Compound & Symmetry & Case & Method & Remark & Result \\
\hline
Ge3 Mn5 N14 Zn6 & R3 & - & r2SCAN & - & net spin moment 0.6 μ_B/atom \\
Bi2 Mg5 Sb8 & I4$_1$22 & - & r2SCAN+rVV10 & - & net spin moment 0.0 μ_B/atom \\
Fe1 Gd1 Ni4 & Pmma & - & r2SCAN & - & compression modulus 152 GPa \\
Mg4Cd3ZnTe8 & P-4 & - & r2SCAN+rVV10 & - & shear modulus μ 14 GPa; E 38 GPa \\
Al1 Ba1 O6 Ti1 Y1 & Cm & (100) surface plane & r2SCAN & - & surface energy 1.3 J/m^2 \\
Be8 Ni11 Ti1 & P4/mmm & (115) surface plane, non-spin-polarized & r2SCAN & - & surface energy 2.5 J/m^2 \\
Re1 S1 Te1 & F$\bar{4}$3m & temperature: 600, bands: hse06, carriers: holes, doping: 19 & strained cells' levels (r2SCAN, without spin-orbit coupling) & - & hole deformation potential 1.8 eV \\
Ag1 As1 Hg1 S4 & Pna2$_1$ & temperature: 300 & Boltzmann equation in PET-MAD, on a structure that the potential relaxed and DFT didn't & - & mean lattice thermal conductivity κ$_L$ at 300 K (BTE, machine learning potential) 0.70 W m⁻¹ K⁻¹; average isotopically pure lattice thermal conductivity at 300 K (BTE, machine-learning potential) 0.70 W m⁻¹ K⁻¹; average phonon linewidth-to-frequency ratio at 300 K from the Boltzmann transport equation with a machine-learned interatomic potential 6.07 %; coherence fraction κ$_C$/κ$_L$ at 300 K (MLIP, BTE) 17.46 %; 4ph share of the total scattering rate of heat-carrying phonons at 300 K (phonon BTE with an ML potential) 16.7 %; mean free path above which phonons carry half of the heat at 300 K (Boltzmann transport, machine-learned potential) 29.5 nm \\
Re2BeB2 & P4/mbm & - & G0W0@r2SCAN & - & inelastic lifetime τ of 2 eV electrons in the G0W0 approximation 10.8 fs; G0W0 electron inelastic scattering length at 2 eV 3.9 nm; G0W0 electron inelastic scattering length at 5 eV 1.9 nm; hot-hole lifetime at 2 eV (G0W0) 13.8 fs; hole IMFP at 2 eV (G0W0) 5.4 nm \\
Bi2Ge4Se7 & R-3m & - & r2SCAN+D4 & - & volumetric mass density 6.10 g/cc; E$_{compound}$ − E$_{competing}$ phases 41 meV/atom \\
Ti5C4H & P3m1 & - & r2SCAN & - & formation energy per atom -0.9 eV atom⁻¹ \\
Ca1 Ge5 P6 Se18 & Pc & gap: HSE06, wavelength: 589, thickness: 500 & r2SCAN+rVV10 with independent particles and HSE06's gap, where absorption reaches 1 per μm & by direct transitions alone, 0.14 eV above the indirect gap & absorption onset (α = 1 μm⁻¹) 2.45 eV \\
Ca1 Ge3 Se4 & Cc & - & B3LYP & - & theoretical minimum vertical gap between the valence and conduction bands 2.26 eV; theoretical SOC-corrected band gap 2.24 eV; volumetric mass density 4.24 g/cc; E$_{compound}$ − E$_{competing}$ phases 24 meV/atom \\
Ca1 Mg5 N6 O2 Ta2 & P1 & - & r2SCAN & - & volume per atom 11 Å3/atom \\
Fe3 Rh2 Se12 Te1 & P2/m & - & r2SCAN & - & compression modulus 80 GPa \\
Tl2NiMnO6 & R3 & - & r2SCAN+U & the magnetic order is undecided & largest site-resolved magnetic moment 2.69 Bohr magnetons; saturation magnetisation μ_0M_s 0.10 T; E(lowest non-FM order) − E(FM) -6 meV per magnetic atom \\